Simulation summary

| Compound | Space group | Case | Method | Remark | Result |
|---|---|---|---|---|---|
| (101)-oriented alpha-cristobalite SiO$_{2}$ with 4.9 Q3 Si-OH surface sites per nm² | - | band of the bend of CH bonded to two C and Zr (the 6th highest in wavenumber of 6 such; 3 modes per cell) at the reacting site after the step O-SiMe3* + ZrCp(NMe2)3 → O-Zr(C5H5)(NMe2)2* + SiMe3(NMe2) (earlier: SiMe3(NMe2) binds at O-H and loses NMe2 as HNMe2), 1.6 nm² per periodic cell | rev-vdW-DF2 | such values missed their lab check in r2SCAN+rVV10; the product may have lower forms | intensity-weighted centroid of the harmonic frequencies 787 1/cm |
| cubic Mo$_{3}$Al | Pm$\bar{3}$n | indium diffusion via vacancies, substituting for Mo, as a complex with a vacant Mo site | optB86b-vdW on r2SCAN geometries | the same calculation in r2SCAN missed its lab check; an upper bound | activation energy for diffusion with a frozen-in vacancy concentration 2.33 eV |
| Co(CH$_{2}$CHCH$_{2}$)_ads → Co_ads + CH$_{2}$CHCH$_{2}$_ads on Co/Si-terminated CoSi$_{2}$(110) | - | - | rev-vdW-DF2 | this method puts whole depositions too far uphill | ΔE$_{r}$ (each adsorbed species calculated separately) -0.41 eV |
| otherwise H-passivated Si(110) surface | - | reaction GeH4(g) → GeH3* + H* (dissociative adsorption) at two top atoms that face each other across a trough (bare Si and bare Si), in-plane supercell area 1.25 nm² | transition-state theory on r2SCAN+rVV10 | this method missed its lab check on barriers; a barrierless path may exist; the saddle may be that of another motion | log10(rate/s⁻¹) per free site from the gas at 1 Torr, 400 °C 2.7; log10(rate/s⁻¹) per free site from the gas at 1 Torr, 600 °C 2.8; log10(rate/s⁻¹) per free site from the gas at 1 Torr, 800 °C 2.8; log10(rate/s⁻¹) per free site from the gas at 1 Torr, 1000 °C 2.9 |
| grain boundary diffusion of Ag along the Σ5 (210)[001] symmetric tilt grain boundary in fcc Rh | - | - | r2SCAN | this method missed its lab check | segregation energy from the energetically most favorable site in bulk rhodium (negative if exothermic) -0.81 eV |
| clean Al(111) | - | F atom (in F4Mo; bonded to Mo) of reacted MoF6 (split into F4Mo (on Al) and 2 × F (on Al)), adsorbed at an areal density of 0.91/nm² | r2SCAN on r2SCAN+rVV10 geometries | other products may be lower | ground-state q$_{Bader}$(F) -0.59 e; net Bader charge of the core-ionized fluorine atom, core-hole charge included 0.01 e; number of electrons gained by the adsorbate on core-hole formation from Bader analysis, which overestimates the charge transfer 0.84 |
| bilayer of MoSiGeN4 (N-Si-N-Mo-N-Ge-N from the bottom) on WSi2N4 in AbBcBbA BaAcAaB stacking | - | stacking written from the bottom layer up, anion sites capitalized, lattice mismatch fully accommodated by strain | rev-vdW-DF2 | not checked against measurements | interlayer gap Δz between the interfacial atomic planes 2.875 Å; dipole potential step (upper vacuum relative to lower vacuum) -568.7 mV; interlayer C-mode frequency (rigid-layer approximation) 22.3 1/cm; ω$_{LBM}$ (rigid layers) 30.2 1/cm |
| initial complex formed between Ga(C$_{2}$H$_{5}$)$_{2}$Cl and HCl in the gas phase before protolytic cleavage to Ga(C$_{2}$H$_{5}$)Cl$_{2}$ and C$_{2}$H$_{6}$ | - | singlet spin state | ωB97M-V//ωB97X-D3(BJ) | not checked against measurements | relative enthalpy ΔH at 298 K (isolated reactants taken as zero) -27.2 kJ mol⁻¹ |
| Zn$_{2}$SnO$_{4}$ (P$_{4122}$) doped with 3.1×10^21 cm^-3 W on Sn sites (25% substitution) | - | periodic neutral impurities, r2SCAN lattice of the undoped host, spin-orbit coupling neglected | LAK on r2SCAN geometries | not checked against measurements; dopant states pin the Fermi level, so the carrier count is an estimate | energy shift upon doping of the lowest majority-spin level of the split conduction band minimum 0.041 eV; fraction of the majority-spin conduction-band-edge spectral weight in the lowest of its split levels 31 %; doping-induced conduction band edge shift ΔE$_{c}$ for the second split level from the bottom (majority spin) 0.282 eV; majority-spin spectral weight of the second-lowest level of the split bottom of the conduction band 62 % |
| amorphous In-Zn-O with In:Zn = 1:2 | - | Zn atom (bonded to 5 O at 1.95 to 2.18 Å), pristine, quenched model 4 | r2SCAN with semicore states | such values missed their lab check; a learned potential made the glass | C_Q(⁶⁷Zn) 18.1 MHz |
| amorphous InGaZnO_x (In/Ga/Zn molar ratio 4/1/1) | - | O atom (bonded to 3 In at 2.03 to 2.11 Å), pristine, quenched model 7 | r2SCAN with semicore states | such values missed their lab check; a learned potential made the glass | ¹⁷O quadrupole coupling constant (C_Q) 4.69 MHz |
| SiO$_{2}$ on (1$\bar{1}$00) 4H-SiC | - | Si dangling bond (backed by three C) (charge +1; 0.6 Å into the 4H-SiC from the interface; nearest its centre are Si at 0.0 Å, O at 1.8 Å and C at 1.8 Å) in a stack | PBEsol on HSE06 geometries | atoms' shifts narrowly missed their lab check; one small model of the interface | defect-induced Si 2p BE shift in the initial-state approximation (one atom, 0.0 Å from the defect center) 1.90 eV; defect-induced O 1s BE shift in the initial-state approximation (one atom, 1.8 Å from the defect center) 2.81 eV; initial-state ΔBE(C 1s) due to the defect (avg. of 2 atoms, lower ΔBE of 2 site types 1.8 Å from defect center) 0.88 eV; defect-induced chemical shift of the carbon 1s binding energy (initial state, one atom, higher-valued of 2 environments at 1.8 Å from the defect centre) 0.97 eV; initial-state ΔBE(Si 2p) due to the defect (avg. of 2 atoms, 2.8 Å from defect center) 0.64 eV; defect-induced Si 2p BE shift in the initial-state approximation (one atom, 3.0 Å from the defect center) 0.60 eV |
| clean (010) surface of β-Ga$_{2}$O$_{3}$ | - | surface O atom (bonded to 2 Ga, and to Si of the adsorbate; level with the adsorbate-free surface's top heavy atom; one of 2 alike) beside reacted SiH2Cl2 (split into SiH2 (on O) and 2 × Cl (on Ga)), adsorbed at an areal density of 0.73/nm² | r2SCAN ΔSCF on r2SCAN+rVV10 geometries | its lab check passed, but had no case like this; the surface is metastable, as it has a lower form; other products may be lower | O 1s BE (vs. E$_{vac}$ of the adsorbate-free surface, one-point calibration to experiment) 537.85 eV; O 1s CLS relative to the substrate component 1.50 eV; ΔBE_initial(O 1s) vs. substrate peak 1.21 eV; final-state (screening) contribution to the O 1s binding energy shift from the substrate line 0.29 eV |
| hydroxylated α-Al2O3(0001), with 15.3 bridging OH per nm² | - | reaction O-H* + Mn(iPr-amd)2 → O-Mn(iPr-amd)* + HiPr-amd (first ligand exchange; iPr-amd = N,N'-diisopropylacetamidinato), 1.37 nm² cell | r2SCAN+rVV10 | this method missed its lab check on barriers | energetic span δE, max(E$_{j}$ − E$_{i}$) with state j after state i, desorption included 1.05 eV |
| H$_{2}$O$_{2}$/F⁻ oxidation of the Si-Si bond in the silicon cluster model SiH(SiH$_{3}$)F-SiH$_{3}$, in water | - | 1 mol dm⁻³ preassociated etchant, 3 further water molecules treated explicitly, oxidation in more than one elementary step | ωB97M-V/SMD//B3LYP-D4 | this method missed its lab check | Gibbs free energy of association of the separated reactants into the reactant complex at 25 °C 11.8 kJ mol⁻¹; ΔG(separated reactants → intermediate adduct) at 25 °C 16.3 kJ mol⁻¹; relative Gibbs energy of TS2 at 25 °C (forming Si–O, breaking Si–Si and O–O, 3 H transfers, separated reactants = 0) 49.6 kJ mol⁻¹; Gibbs free energy of the product complex relative to the separated reactants at 25 °C -537.7 kJ mol⁻¹ |
| oxygen vacancy near the interface between a HfO$_{2}$/SiO$_{2}$ stack and Si$_{0.75}$Ge$_{0.25}$(001) strained to the silicon lattice | - | 0.3 Å into the Si0.75Ge0.25 from interface 1, the upper (001) face of Si0.75Ge0.25 against SiO2, total charge 0, reaction: Si-Si + H2 → Si-H + H-Si | r2SCAN | one path at one site in one model; not checked against measurements | ΔE$_{IS}$ vs. neutral site + H$_{2}$(g) -0.26 eV; apparent activation energy relative to the separated neutral site and gas-phase H$_{2}$ 2.11 eV; final-state energy, E$_{FS}$, with the bare neutral site and H$_{2}$ in the gas phase as the energy zero 0.55 eV |